Calculated properties

Q: What does DFT (PBEsol) give for monoclinic Pb₃MgTeSSe₂ in C2/m (remark: doubtful)?
A: The mean electron effective mass is 0.19 m_e.

Task: estimate the r2SCAN meta-GGA result for tetragonal KScTe₄ in P4/nbm.
Answer: shear modulus (Hill average) 18.21 GPa, Young's modulus (Hill average) 45.69 GPa, elastic constant C11 67.87 GPa, elastic constant C12 47.42 GPa, elastic constant C13 9.95 GPa and elastic constant C33 38.53 GPa

Task: estimate the PET-OMat-S (machine-learned potential) result for orthorhombic Pd₂PtFe₅ in Cmmm.
Answer: formation energy -0.04 eV/atom

Q: What does LDA+SOC give for Mn6NiAl in Pm-3?
A: The net magnetic moment is 1.79 μB/atom.

Task: estimate the GFN1-xTB (tight binding) result for rhombohedral TiSi₄C₅ in R3m (+1% uniaxial deformation along [1-100]).
Answer: mean electron effective mass 1.43 m_e

Q: What does rVV10 give for Zr3TaSe8 in P2/m?
A: The density of states within about 0.4 eV of the Fermi level is 0.327 states/eV per atom.

Q: What does HSE06 hybrid DFT give for rhombohedral ordered Hg₀.₂₅Cd₀.₇₅S in R3m?
A: The volume is 25.7 Å³/atom.

Task: estimate the r2SCAN meta-GGA result for tetragonal Sc₅IrGa₂ in I4/mmm (constrained to the Ti₅IrGa₂ lattice).
Answer: mean distance to the nearest neighbour 2.697 Å and mean distance from the Sc site to its 14 nearest neighbours 2.903 Å

Task: estimate the r2SCAN meta-GGA result for tetragonal ZrHg₂Sb in I-4m2.
Answer: density of states within about 0.2 eV of the Fermi level 0.519 states/eV per atom and mean Fermi velocity 4.382 10⁵ m/s

Q: What does SOGGA give for tetragonal Ti₂FeNi₉ in P4/mmm (remark: doubtful: it includes the strain energy of another functional's geometry)?
A: The formation energy is -0.34 eV/atom.

Q: What does r2SCAN meta-GGA give for orthorhombic MgSnO₂ in Pmmn?
A: The density is 4.998 g/cm³, the mean distance to the nearest neighbour is 2.139 Å, the lattice constant a is 3.071 Å, the lattice constant b is 3.087 Å, the lattice constant c is 12.27 Å and the mean distance from the Mg site to its 5 nearest neighbours is 2.154 Å.

Q: What does DFT-LDA give for MnB4 in Immm?
A: The net magnetic moment is 0.09 μB/atom.

Q: What does HSE06 hybrid DFT give for CSe2 in Cmce (remark: doubtful: it includes the strain energy of another functional's geometry)?
A: The formation energy is 0.72 eV/atom.

Q: What does RPA@r2SCAN give for β-HgS in F-43m?
A: The energy relative to the P3221 structure is 53.29 meV/atom.

Task: estimate the DFT (PBEsol) result for trigonal VPt₂SSe₅ in P3m1.
Answer: density of states within about 0.2 eV of the Fermi level 0.391 states/eV per atom, spin polarisation near the Fermi level 65.59 % and largest spin moment on one atom 1.850 μB

Task: estimate the r2SCAN meta-GGA result for tetragonal CrCu₅As in P4/mmm (remark: not the ground state; doubtful: it includes the strain energy of another functional's geometry).
Answer: formation energy 0.18 eV/atom

Q: What does vdW-DF2 give for tetragonal MnRu₂PtNi₄ in P4/mmm (constrained to the MnCo₂PtNi₄ lattice)?
A: The calculated band gap is 0.00 eV.

Task: estimate the rVV10 result for orthorhombic C₅H₅BrClN in Pca2₁ (under 1.5 GPa).
Answer: calculated smallest direct gap 2.586 eV

Task: estimate the r2SCAN meta-GGA result for Cs2PbZn2S4 in C2/m.
Answer: onset of strong absorption (10 per μm) 3.392 eV, reflectance at 589 nm 19.06 %, refractive index at 589 nm 2.550, extinction coefficient at 589 nm 0.000, refractive index at 193 nm 1.757 and extinction coefficient at 193 nm 1.279

Task: estimate the r2SCAN+rVV10 result for monoclinic Sc₂CoAlGe in C2/m (remark: doubtful: it includes the strain energy of another functional's geometry).
Answer: formation energy -0.65 eV/atom

Q: What does DFT-LDA give for Cs4NaLiB2P4 in Cm?
A: The calculated smallest direct gap is 1.832 eV.

Task: estimate the r2SCAN+D3(BJ) result for trigonal WV₂S₂Se₄ in P3m1.
Answer: volume 20.0 Å³/atom

Task: estimate the mBEEF result for tetragonal Zr₅Ru₄In in P4/mmm (+2.4% uniaxial deformation along [100], cell otherwise fixed) (remark: doubtful).
Answer: density of states within about 0.2 eV of the Fermi level 0.333 states/eV per atom

Task: estimate the SevenNet-0 (machine-learned potential) result for monoclinic InTaP₂O₈ in C2/m.
Answer: volume 16.5 Å³/atom